Calculated properties

A neutral La vacancy in LaPdGa [P-6m2] (36-atom cell) was studied in r²SCAN+SOC, where its DOS near E_F (about ±0.4 eV) equals 0.727 states/eV per atom.
Mg2Ni4C [I4_1/amd] was studied in BEEF-vdW, where its DOS near E_F (about ±0.4 eV) equals 0.525 states/eV per atom.
Within GGA-PBEsol, the (100) surface of GaMoO4F [P4/nmm] (6.8 Å film) is found to have an average nearest-neighbor distance ⟨d_NN⟩ of 1.804 angstrom, a geometric slab thickness excluding atomic radii of 6.505 angstrom and a separation of the closest pair of atoms of 1.685 angstrom.
The (0 0 1) surface of TaSi [P2_13] (7.5 Å thick layer) was studied in HSE, where its DOS near E_F (about ±0.2 eV) equals 0.274 states/eV per atom.